Formula; Symmetry; Case; measured; Theory; Remark; Result
InMg4Pd3; P4/mmm, tetragonal; -; -; r2SCAN meta-GGA; -; heat of formation -0.58 eV atom⁻¹
Ge4PdPt6Ru; Pm, monoclinic; -; -; rev-vdW-DF2; doubtful: it includes the strain energy of another functional's geometry; heat of formation -0.31 eV atom⁻¹
Ge4N8PbSi; I-4, tetragonal; +0.8% uniaxial strain along [001]; -; r2SCAN meta-GGA; -; "E_strain 0.319 meV atom⁻¹; axial stress under uniaxial loading (tensile positive) 1.199 GPa"
Ga2N7Sc3Y2; R3m, rhombohedral; -; -; r2SCAN meta-GGA; -; calculated electronic band gap 0.80 eV
Ca2ScTaO6; Fm-3m; -; -; MS-PBEl; -; electron effective mass 0.58 m₀
Ag2S3Si; Cc, monoclinic; on the lattice of Ag2GeS3; -; DFT (PBEsol); -; electron effective mass 0.18 m₀
Fe3Mn5; Cmmm, orthorhombic; -; -; r2SCAN meta-GGA; doubtful; compression modulus 111 GPa
C2H3P; Cmc21; at 4.5 GPa; -; r2SCAN+rVV10; -; calculated electronic band gap 2.52 eV
RbAlAsH; P63mc; -; -; HSE06 hybrid DFT; -; heat of formation -0.54 eV atom⁻¹
YLu2Sc3Pd6; Immm; -; -; r2SCAN meta-GGA; -; density of states within about 0.4 eV of the Fermi energy 0.599 states/eV per atom
Sr6Ga2O; Fm-3m; -; -; MACE-MPA-0 (machine-learned potential); without LO-TO splitting; top zone-centre optical mode 220 cm⁻¹
Br6CsKMo; F-43m, cubic; -; -; DFT (PBEsol); -; heat of formation -1.27 eV atom⁻¹
Co2Cu; I4/mcm; -; -; HSE06 hybrid DFT; -; magnetic moment 1.33 Bohr magnetons per atom
NaYbO2; R-3m; -; -; MVS; -; electron effective mass 0.41 m₀
Mn3MoTe8; R-3m, rhombohedral; -; -; rev-vdW-DF2; -; "ρ 6.924 g/cc; ⟨dNN⟩ 2.677 Å; cell length a 7.370 Å; lattice parameter c 19.60 Å; mean Mo-site bond distance (CN = 6) 2.728 Å"
AgSb2Se4; R-3m, rhombohedral; -; -; r2SCAN+D3(BJ); -; heat of formation -0.24 eV atom⁻¹
SrRhIrGe2; I-4m2; +0.5% biaxial strain in the (110) plane; -; DFT (PBEsol); -; "density of states within about 0.2 eV of the Fermi energy 0.283 states/eV per atom; E_strain 0.539 meV atom⁻¹; mean biaxial stress (tension positive) 1.068 GPa"
Au3BiGaSb; P2_1/m, monoclinic; -; -; MACE-MPA-0 (machine-learned potential); -; heat of formation -0.08 eV atom⁻¹
orthorhombic copper germanide; -; -; -; vdW-DF; -; density of states within about 0.4 eV of the Fermi energy 0.262 states/eV per atom
Co2Sb3; R-3c, rhombohedral; -; -; DFT (PBEsol); -; "ρ 8.598 g/cc; ⟨dNN⟩ 2.489 Å; cell length a 6.425 Å; lattice parameter c 15.66 Å; mean Co-site bond distance (CN = 6) 2.518 Å"
AgK5O2Se; P4/mmm, tetragonal; +2% uniaxial strain along [001]; -; HSE06 hybrid DFT; -; volume per atom 28.9 A^3/atom
36H-SiC; P3m1; -; SiC (3C, F-43m): smallest direct gap = 6.0 eV (298 K); HSE06 hybrid DFT; -; calculated smallest valence-to-conduction band gap at the same k-point 3.937 eV
CoIrSb2O8; P-1; +1.5% biaxial strain in the (010) plane, other dimensions held; -; DFT-LDA; -; density of states within about 0.4 eV of the Fermi energy 0.531 states/eV per atom
Ag2Te3; Fdd2, orthorhombic; +3.6% shear strain between [001] and [100]; -; PET-OMAD-S (machine-learned potential); -; "E_strain 1.775 meV atom⁻¹; σ_shear 0.531 GPa"